Computed values

| Compound | Symmetry | System | Theory | Remark | log10 of the vacancy concentration per host atom required to trap 50% of the N at 100 °C | log10 of the vacancy concentration per host atom required to trap 50% of the N at 400 °C | log10 of the vacancy concentration per host atom required to trap 50% of the N at 800 °C |
|---|---|---|---|---|---|---|---|
| TaSi2 | P6222 | N at a vacancy trap on the Ta sublattice | RPBE on rescaled r2SCAN geometries | not checked against measurements | -13.8 | -7.9 | -5.2 |